Calculated properties

Formula	Case	Method	Remark	Thermochemical threshold energy at 0 K [eV]
the gas-phase ion-pair formation e⁻ + MoCl5(NCO) → MoCl5⁺ + NCO⁻ + e⁻	-	r²SCAN-D4//ωB97X-D3(BJ)	not checked against measurements	7.49
the gas-phase dissociative electron attachment e⁻ + BiS → Bi + S⁻	-	CCSD(T)//ωB97X-D3(BJ)	not checked against measurements	1.13
the gas-phase dissociative ionization e⁻ + CH2=C=O → CH2C + O⁺ + 2 e⁻	parent molecule: ketene	PBE0-D3(BJ)//ωB97X-D3(BJ)	-	21.32
the gas-phase dissociative ionization e⁻ + CBr → C⁺ + Br + 2 e⁻	-	CCSD(T)//ωB97X-D3(BJ)	not checked against measurements	14.52
gas-phase dissociative ionization e⁻ + Hf(SiH3)(OMe)3 → Hf(SiH3)(OMe)2⁺ + OCH3 + 2 e⁻	-	ωB97M-V//ωB97X-D3(BJ)	not checked against measurements	11.47
gas-phase dissociative electron attachment e⁻ + GeMeCl3 → GeCl3⁻ + CH3	-	ωB97M-V//ωB97X-D3(BJ)	not checked against measurements	-0.53
gas-phase ion-pair formation e⁻ + HfCl3(NMe2) → HfCl2(NMe2)⁺ + Cl⁻ + e⁻	-	CCSD(T)//ωB97X-D3(BJ)	not checked against measurements	8.56
gas-phase dissociative ionization e⁻ + RuEt(CO)2 → RuEt(CO) + CO⁺ + 2 e⁻	-	ωB97M-V//ωB97X-D3(BJ)	not checked against measurements	15.95